{"compound": "isolated neutral V–Pt atom pair", "system": "lowest-energy state found, zero impact parameter, as a function of c.m. collision energy", "method": "scalar-relativistic Hartree-Fock", "remark": "not checked against measurements", "r_min at 300 eV [Å]": 0.858, "r_min at 1000 eV [Å]": 0.641, "r_min at 3000 eV [Å]": 0.4592}